With r2SCAN+rVV10, we obtain for an AgLaP2S6 monolayer isostructural with monolayer CuInP2S6 (relaxed from a polar starting point, downward polarization) (remark: this method missed its lab check; another form is lower than the polar one) a mobile-cation height above the midplane of 0.886 Å.

With ωB97M-V//ωB97X-D3(BJ), we obtain for the gas-phase insertion TaH3Cp2 + SiF2 → TaH2(SiHF2)Cp2 (remark: this method missed its lab check on transition metals' reaction enthalpies) an enthalpy of reaction at 298 K of -189.7 kJ/mol, a Δ<sub>r</sub>G(100 °C, 1 bar) of -123.4 kJ/mol, a Δ<sub>r</sub>G(200 °C, 1 bar) of -105.5 kJ/mol, a Δ<sub>r</sub>G(300 °C, 1 bar) of -87.7 kJ/mol and a Δ<sub>r</sub>G(400 °C, 1 bar) of -70.2 kJ/mol.

With r2SCAN+rVV10, we obtain for the reaction Mg-O + NH3 → Mg-NH2 + H-O of one molecule with one Mg-O bond in amorphous CaMgSi2O6 (at one 2.01 Å bond picked for a low transition state, with the attacked Mg bonded to 4 O, and the leaving O to 1 Si, 2 Mg and 1 Ca at angles of 87°, 113° and 126° to the bond, with the molecule beside it, before it reacts) (remark: a learned potential made the glass; other bonds change too) a partial charge of the attacked magnesium from Bader analysis of 1.71 e, a q<sub>Bader</sub>(leaving O) of -1.62 e, a Bader charge of the molecule-derived N of -1.36 e and a QTAIM charge of the transferred H atom of 0.42 e.

Calculations on the reaction Cu(hfac)* + H* → Cu* + Hhfac* on Al/Cu-terminated η2-CuAl(001) (axes b < c < a) (Hhfac: hexafluoroacetylacetone (enol), hfac: hexafluoroacetylacetonate) with harmonic transition-state theory on r2SCAN+rVV10//rev-vdW-DF2 (remark: the same calculation in rev-vdW-DF2 missed its lab check on barriers; the saddle is only one stage's, and another may be higher; DFT didn't follow the whole path) yield a log10 of the site-normalized forward rate constant in s⁻¹ at unit coverages, 200 °C of -2.6, a log10 of the site-normalized forward rate constant in s⁻¹ at unit coverages, 300 °C of 0.2, a log10 of the site-normalized forward rate constant in s⁻¹ at unit coverages, 400 °C of 2.1 and a log10(k<sub>rev</sub>/s⁻¹) at 300 °C, per site at unit coverages of 6.9.

Calculations on the reaction Si2H6* → 2 SiH3* on Ru/Si-terminated CsCl-type RuSi(110) precovered with 2.1 tmm per nm² (0.97 nm² cell, tmm: trimethylenemethane) with harmonic transition-state theory on r2SCAN+rVV10//rev-vdW-DF2 (remark: the same calculation in rev-vdW-DF2 missed its lab check on clean surfaces' barriers) yield a log10(k<sub>rev</sub>/s⁻¹) at 300 °C, per site at unit coverages of 0.1 and a log10(reaction probability per collision from the gas) at 300 °C, site blocking by the layer ignored of 0.0.

With r2SCAN molecular dynamics, we obtain for the recoil ejection of H from the surface of H-passivated Si(110) (one H per top-layer Si) (kick 25° from the outward normal at a random open azimuth to the H atom, which has 1 H-Si bond to the surface and is outermost, 1.25 nm² cell at 0 K) (remark: this method missed its lab check on differences between elements' cohesive energies) an E<sub>th</sub> for recoil ejection of 3.67 eV and a ratio of the threshold recoil energy T<sub>th</sub> to the fixed-atom removal energy E<sub>rem</sub> of 1.05.

With r2SCAN, we obtain for W at the Al position (W<sub>Al</sub>) in OsAl in Pm-3m a W Bader charge of 1.13 e, a μ(W) of 0 μB, a V<sub>rel</sub> of 3.9 Å³, a minimum W-Os distance of 2.62 Å and a minimum W-Al distance of 3.01 Å.

With r2SCAN, we obtain for an extra Ir in BPSG doped at 3 B and 2 P per 14 Si (charge +2, Fermi level at mid-gap, mean over cells' lowest sites) (remark: not checked against measurements; the glass is a bond-switching model) a solution energy relative to bulk Ir of 7.04 eV and a solution energy relative to a free Ir atom of -0.07 eV.

Calculations on an In atom (bonded to 4 O; to 5 O without the defect; 2.31 Å from the defect) at an O vacancy (charge +2; the missing O was bonded to 3 In and 1 Zn; nearest metals Zn at 2.1 Å, In at 2.3 Å, In at 2.4 Å, In at 2.6 Å and Ga at 3.8 Å) in amorphous In-Ga-Zn oxide (In:Ga:Zn = 3:1:1) with r2SCAN (remark: such values missed their lab check, which had only other elements; a learned potential made the glass) yield a QCC C_Q for In-115 of -210 MHz and an electric field gradient asymmetry parameter of 0.54.

With r2SCAN, we obtain for the Si_Ru substitution at the CSL Σ7 (321)[-111] symmetric tilt boundary in RuAl (CsCl structure) (substituting on the most open Ru site, one solute atom per 1.00 nm²) (remark: not checked against measurements) a segregation energy E<sub>seg</sub> (zero: solute substituting in bulk RuAl, negative: bound) of -0.02 eV.

Calculations on one impact of a neutral 25 eV Ar atom on fluorinated monoclinic HfO2(-111), with 18.3 F per nm², after adding 3.1 HF per nm² (incident along the normal, aimed at a point 0.1 Å from the highest Hf atom, on a line that passes 0.82 Å from F 1.7 Å above the top and 0.10 Å from Hf at the top, slab at 0 K) with r2SCAN molecular dynamics (remark: not checked against measurements; one trajectory, not a mean) yield an exit angle of the scattered Ar from the surface normal of 72 degrees and a deflection angle of the reflected Ar from its incoming direction of 108 degrees.

Calculations on the reaction Rh(C2H4)2(acac)* + O* → Rh(CH3C(O)CHC(CH2)O)(C2H4)2* + OH* on Rh(100) (acac: acetylacetonate) with RPBE//rev-vdW-DF2 (remark: this method puts whole depositions too far uphill) yield a reaction energy for separately adsorbed reactants and products of -0.52 eV.

With HSE06, we obtain for Na/Y co-substituted wurtzite ZnO with cation-site fractions of 16.7% Na and 16.7% Y (stress-free, one quasi-random Zn32Na8Y8O48 cell, single domain) (remark: not checked against measurements) an elastic stiffness constant C<sub>11</sub> of 144 GPa, an elastic stiffness constant C<sub>12</sub> of 93 GPa, an elastic stiffness constant C<sub>13</sub> of 75 GPa, an elastic stiffness constant C<sub>33</sub> of 107 GPa and an elastic stiffness constant C<sub>44</sub> of 38 GPa.

With rev-vdW-DF2, we obtain for PF* on Si-terminated Mo<sub>5</sub>Si<sub>3</sub>(110) a total net Bader charge summed over the adsorbate atoms of -0.46 e, a work function change upon adsorption at one adsorbate per 1.01 nm² of 0.34 eV and a top harmonic vibrational frequency of the adsorbed species of 659 1/cm.

Calculations on Al on Si's site next to Zr on Si's site in alpha-quartz SiO2 in P3221 (net spin 1 μB at charge 0 and 0 μB at charge -1) with DD-r2SCAN (remark: the pair isn't bound at some charges; from an extrapolated curve; such barriers missed their lab check, and real ones can be far lower) yield a height of the crossing point above the initial-state minimum in the configuration coordinate diagram, hole capture at q = -1 of 0.64 eV.

Calculations on B on C's site next to Be on Si's site in 4H-SiC in P63mc (4H polytype, charge -2, spin 1/2, on the hexagonal site of Si and the quasi-cubic site of C, about Cs symmetry, nucleus: C with 3 Si at 1.84 Å and 1 Be at 1.85 Å, 3.13 Å from the atom with the most spin) with HSE06 yield an isotropic ¹³C hyperfine coupling constant of 12.3 MHz, a dipolar ¹³C hyperfine coupling constant T (A∥ = a<sub>iso</sub> + 2T) of 2.87 MHz, a Voronoi spin population of the atom of 0.026 electrons, a N<sub>s</sub>↑ − N<sub>s</sub>↓ in the atom's PAW sphere of 0.002 electrons and an atomic p spin population ρ<sub>p</sub> (PAW sphere) of 0.013 electrons.